Within r2SCAN ΔSCF, the O atom (of those within 4 Å) whose 1s level changes most at an O vacancy (charge 0) in InGaZnO4 (amorphous, low density, 5.53 g/cm³) (remark: not checked against measurements; a learned potential made the glass; some sites may ionize in a larger cell; some sites include a lasting rearrangement of the glass) is found to have a core-level O 1s binding-energy shift (relative to its element's mean in the defect-free film, mean over the 4 sites where it's bonded to 1 In and 2 Ga) of 0.23 eV and a core-level O 1s binding-energy shift (relative to its element's mean in the defect-free film, mean over the 7 sites where it's bonded to 1 In, 1 Ga and 1 Zn) of -0.17 eV.